DFT results

Crystal & Space group & Case & Method & Result \\
\hline
ordered Cd0.5Zn0.5Se0.25Te0.75 & P-4m2, no. 115 & - & DFT (r2SCAN) & cell length a 4.390 Å; unit-cell edge length c 12.52 Å \\
Zr2W2C3 & R-3m, no. 166 & Fe atom occupying a W lattice site, 1 in 8 & PET-OMat-S (machine-learned potential) & ΔE_sub 0.60 eV \\